## orthorhombic Ba$_{5}$Ti$_{3}$O$_{11}$ (barium titanium oxide) (space group Amm2)
the RPA on formation and cohesion (on PBEsol's orbitals) results
remark: from hcp Ti
ACFDT-RPA formation energy: -3.25 eV per atom

## monoclinic Cl4 O3 U2 (space group P2/m)
r2SCAN+rVV10 results
net magnetization: 0.0 Bohr magnetons per atom

## trigonal ZnRe$_{2}$O$_{8}$ (zinc rhenium oxide) (space group P-3m1)
HSE06 hybrid DFT results
calculated E$_{g}$ (direct): 5.51 eV

## tetragonal Cs$_{2}$AgMnCl$_{6}$ (cesium silver manganese chloride) (space group P4/mmm)
r2SCAN+U+rVV10 results
mass per unit volume: 4.03 g cm⁻³
E$_{compound}$ − E$_{competing}$ phases: 3 meV atom⁻¹
electronic density of states at the Fermi level N(E$_{F}$): 0.17 per eV per atom